crystal, symmetry, case, theory, remark, result
InP, F-43m, "Si on In's site at the P core of the Lomer edge dislocation, Burgers vector 1/2⟨110⟩, line along ⟨110⟩, glide plane (001), core structure: 5/7 ring, one defect per 16.7 Å of line", r2SCAN, the crystal between the cell's cores is strongly sheared, "nearest-neighbour distance of Si in the bulk, charge state +1 2.31 angstrom; Löwdin partial charge of Si in the bulk for the +1 charge state 0.48 e"
gallium monoarsenide, #216, "Si substituting for Ga at the Ga-core Lomer edge dislocation, Burgers vector 1/2⟨110⟩, line along ⟨110⟩, glide plane (001), core structure: 5/7 ring, one defect per 16.0 Å of line", r2SCAN, the crystal between the cell's cores is strongly sheared, "nearest-neighbour distance of Si in the bulk, charge state +1 2.40 angstrom; Löwdin partial charge of Si in the bulk for the +1 charge state 0.38 e"
SiC, P63mc, "Si on C's site at the C core of the basal 90° Shockley partial, 4H polytype, Burgers vector 1/3⟨1-100⟩, line along ⟨11-20⟩, glide plane (0001), core structure: glide set, with the double-period reconstruction, one defect per 12.3 Å of line", r2SCAN, -, "nearest-neighbour distance of Si in the bulk, charge state 0 2.15 angstrom; Löwdin partial charge of Si in the bulk for the 0 charge state -0.21 e; relaxation volume in the bulk, charge state 0 15.7 Å³"
GaP, F-43m, "Si on P's site at the Ga core of the 90° Shockley partial, Burgers vector 1/6⟨112⟩, line along ⟨110⟩, glide plane (111), core structure: glide set, with the double-period reconstruction, one defect per 15.4 Å of line", r2SCAN, -, "shortest interatomic distance to Si at the core in charge state +1 2.34 angstrom; Löwdin charge on Si at the dislocation core in charge state +1 -0.02 e; distance r from the core center, most stable site, charge state +1 0.2 angstrom; excess Voronoi volume, in the undecorated dislocation core, of the lowest-energy site for defect charge +1 1.7 %"